dissociation of an adsorbed C6 chain into CCCC* and C2* on the Mo(321) surface, chain-C6: a chain of bare carbon atoms
functional: RPBE//rev-vdW-DF2
remark: further bonds break past the saddle
activation barrier relative to the adsorbed reactant: 0.49 eV

loss of one H atom from adsorbed CH3CH2OH to the Ru(0001) surface, leaving CH3CHOH* and H*
functional: r²SCAN+rVV10//rev-vdW-DF2
remark: the same calculation in rev-vdW-DF2 missed its lab check
activation barrier relative to the adsorbed reactant: 0.63 eV
transition-state energy relative to the gas-phase reactant: -0.39 eV

acac ligand loss from Al(acac)* to give Al* + acac* on Rh(111), acac: acetylacetonate
functional: r²SCAN+rVV10//rev-vdW-DF2
remark: the same calculation in rev-vdW-DF2 missed its lab check; the slab's lower magnetic state isn't used
activation barrier relative to the adsorbed reactant: 1.63 eV